compound; case; functional; remark; C_Q (e²qQ/h) of ¹⁷O [MHz]
a-InGaZnO4 at a low density of 4.75 g/cm³; "O atom (bonded to 1 In, 1 Ga and 1 Zn; to 2 In, 1 Ga and 1 Zn without the defect; 3.76 Å from the defect) at an O vacancy (charge 0; the missing O was bonded to 3 In and 1 Ga; nearest metals In at 2.0 Å, Ga at 2.0 Å, In at 2.2 Å, In at 2.5 Å and Zn at 3.5 Å)"; LAK on r2SCAN geometries; "such values missed their lab check; a learned potential made the glass"; 4.05